[r2SCAN] H at the asymmetric 52.2° grain boundary (3 -4 0)/(2 -11 10) (Σ75) in bcc Mo, lowest arrangement found, 1.34 solute atoms per nm² (remark: not checked against measurements): segregation energy from its most stable site in bulk Mo, mean per solute atom (negative if bound) = -0.91 eV